Computed values

With HSE06 hybrid DFT, we obtain for triclinic Li<sub>2</sub>SrHfCl<sub>8</sub> [P-1] a computed electronic band gap of 4.95 eV.

With HSE06 hybrid DFT, we obtain for monoclinic RbTiP<sub>2</sub>O<sub>7</sub> [P2<sub>1</sub>/c] a computed electronic band gap of 3.11 eV.

With HSE06 hybrid DFT, we obtain for KNaSeO3 [P-3m1] a computed electronic band gap of 5.66 eV.

With HSE06 hybrid DFT, we obtain for orthorhombic Rb<sub>2</sub>BeVS<sub>4</sub> [Fddd] a computed electronic band gap of 1.36 eV.